DFT results

thermal (plasma-free) ALD of Mo on Mo(111), MoCl₄ + NH₃ chemistry, doses: 10 Pa for 2 s then 100 Pa for 10 s, with 5 s purges by a mean-field microkinetic model on optB88-vdW//rev-vdW-DF2 (worse than guessing on published processes) (remark: this model missed its lab check; saturation is unsure, as dense layers rebuild the surface; no growth of Mo, with solid MoN favoured; that may be false, as this functional puts deposition too far uphill) -> net growth per cycle (GPC) of Mo at 200 °C 0.018 atoms/nm²